crystal	space group	method	remark	result
In4SbS8	F-43m	r²SCAN	-	density ρ 4.37 g/cm^3; E_hull (compound itself excluded from the hull) 115 meV per atom; cohesive energy per atom 3.29 eV/atom; D(E_F) 0.13 per eV per atom
Ho2CCl2	R-3m	HSE06+D3	4f levels left out	calculated direct gap E_g^dir 1.63 eV; calculated band gap including spin-orbit coupling 1.57 eV